Calculated properties

Formula & Case & Method & Remark & Reverse activation barrier relative to an intermediate [eV] \\
\hline
Si(111) covered by 1 ML F (one per top Si atom) & etch step (*Si)3SiF + CF3(g) → (*Si)2SiF(CF3) + *Si• (CF3• breaking the Si-Si back bond), surface unit cell of 1.15 nm² & rev-vdW-DF2//r²SCAN+rVV10 & r2SCAN+rVV10 missed its lab check on barriers; its electronic state is in doubt; semilocal DFT tends to lower or remove radicals' barriers & 0.92 \\